Simulation summary

[HSE06+SOC] SrBiSbO6 (space group P-31c), holes (remark: The holes are so heavy that they may hop rather than move in bands, which the calculation assumes): 300 K Seebeck coefficient when doped to 1e+18 carriers per cubic centimeter = 767 μV K⁻¹, 300 K Seebeck coefficient when doped to 1e+19 carriers per cubic centimeter = 569 μV K⁻¹, 300 K Seebeck coefficient when doped to 1e+20 carriers per cubic centimeter = 371 μV K⁻¹, 300 K Seebeck coefficient when doped to 1e+21 carriers per cubic centimeter = 180 μV K⁻¹
[r²SCAN+SOC] orthorhombic Ca4MgSi2N6 (space group Fddd, No. 70), n-type carriers: 300 K Seebeck coefficient when doped to 1e+21 carriers per cubic centimeter = -59 μV K⁻¹
[HSE06+SOC] orthorhombic C4H14F5InN2 (space group Ibam, No. 72), holes (remark: The holes are so heavy that they may hop rather than move in bands, which the calculation assumes): 300 K Seebeck coefficient when doped to 1e+18 carriers per cubic centimeter = 768 μV K⁻¹, 300 K Seebeck coefficient when doped to 1e+19 carriers per cubic centimeter = 570 μV K⁻¹, 300 K Seebeck coefficient when doped to 1e+20 carriers per cubic centimeter = 372 μV K⁻¹, 300 K Seebeck coefficient when doped to 1e+21 carriers per cubic centimeter = 174 μV K⁻¹
[HSE06+SOC] trigonal La6MgGe2S14 (space group P3, No. 143), n-type carriers: 300 K Seebeck coefficient when doped to 1e+21 carriers per cubic centimeter = -34 μV K⁻¹
[r²SCAN+SOC] hexagonal YPtAs (space group P63/mmc, No. 194), n-type carriers (remark: The undoped crystal's own electrons and holes change the coefficient by 10 μV/K or more up to 10²¹ per cm³ at 300 K, up to 10²¹ at 600 K and up to 10²¹ at 900 K, and the second set's often at heavier doping and lower temperature too. Those values hang on the overlap, and on giving electrons and holes the same relaxation time. r2SCAN can close a real gap): 300 K Seebeck coefficient when doped to 1e+18 carriers per cubic centimeter = -7 μV K⁻¹, 300 K Seebeck coefficient when doped to 1e+19 carriers per cubic centimeter = -7 μV K⁻¹, 300 K Seebeck coefficient when doped to 1e+20 carriers per cubic centimeter = -7 μV K⁻¹
[HSE06+SOC] hexagonal CoAuS2 (space group P63/mmc, No. 194), holes: 300 K Seebeck coefficient when doped to 1e+21 carriers per cubic centimeter = 33 μV K⁻¹
[HSE06+SOC] orthorhombic Cs2PbO3 (space group Cmcm, No. 63), holes: 300 K Seebeck coefficient when doped to 1e+21 carriers per cubic centimeter = 82 μV K⁻¹
[r²SCAN+SOC] hexagonal Ba3Rh(CN)3 (space group P63/m, No. 176), n-type carriers (remark: The undoped crystal's own electrons and holes change the coefficient by 10 μV/K or more up to 10¹⁸ per cm³ at 600 K and up to 10¹⁹ at 900 K, and the second set's often at heavier doping and lower temperature too. Those values hang on the gap, and on giving electrons and holes the same relaxation time. r2SCAN usually makes a gap too narrow. HSE06 gives these bands a gap of 0.97 eV): 300 K Seebeck coefficient when doped to 1e+21 carriers per cubic centimeter = -22 μV K⁻¹
[r²SCAN+SOC] W3MoS8 (space group P-6m2), electrons (remark: The undoped crystal's own electrons and holes change the coefficient by 10 μV/K or more up to 10¹⁸ per cm³ at 900 K, and the second set's often at heavier doping and lower temperature too. Those values hang on the gap, and on giving electrons and holes the same relaxation time. r2SCAN usually makes a gap too narrow. HSE06 gives these bands a gap of 1.29 eV): 300 K Seebeck coefficient when doped to 1e+21 carriers per cubic centimeter = -55 μV K⁻¹
[r²SCAN+SOC] monoclinic Ba6BiP3 (space group P21/m, No. 11), holes (remark: The undoped crystal's own electrons and holes change the coefficient by 10 μV/K or more up to 10¹⁸ per cm³ at 600 K and up to 10¹⁹ at 900 K, and the second set's often at heavier doping and lower temperature too. Those values hang on the gap, and on giving electrons and holes the same relaxation time. r2SCAN usually makes a gap too narrow. HSE06 gives these bands a gap of 0.78 eV): 300 K Seebeck coefficient when doped to 1e+21 carriers per cubic centimeter = 5 μV K⁻¹
[HSE06+SOC] half-Heusler VCoSn (space group F-43m), electrons: 300 K Seebeck coefficient when doped to 1e+18 carriers per cubic centimeter = -631 μV K⁻¹, 300 K Seebeck coefficient when doped to 1e+19 carriers per cubic centimeter = -433 μV K⁻¹, 300 K Seebeck coefficient when doped to 1e+20 carriers per cubic centimeter = -239 μV K⁻¹, 300 K Seebeck coefficient when doped to 1e+21 carriers per cubic centimeter = -84 μV K⁻¹
[r²SCAN+SOC] melilite-type Ba2ZnGe2O7, holes: 300 K Seebeck coefficient when doped to 1e+21 carriers per cubic centimeter = 104 μV K⁻¹